DFT results

Crystal & Case & Theory & Remark & Energy relative to the wurtzite-type (B4) structure [meV per formula unit] \\
\hline
layered hexagonal Al0.67Sc0.33N doped with 12.5 cat% B, held flat & fully relaxed, single Al26Sc16B6N48 SQS & PBEsol & not checked against measurements & 183.0 \\
layered hexagonal (held flat) GaN with Mg on 33.3% of the cation sites and Ta on 16.7% of the cation sites & stress-free, one quasi-random Ga24Mg16Ta8N48 cell & r2SCAN & not checked against measurements & 123.2 \\